WCl5 adsorbed on Si-terminated tetragonal WSi2(112) precovered with 5.6 I per nm², 1.24 nm² cell by rev-vdW-DF2 (remark: the surface itself rearranges; the layer rearranges into a higher form than its reference, and a lower one may exist; the layer has a lower arrangement that the search missed; may include a further rebuilding of the surface) -> shortest bond from adsorbate Cl to surface Si 2.23 Å, longest W-Cl bond length within the adsorbate 2.56 Å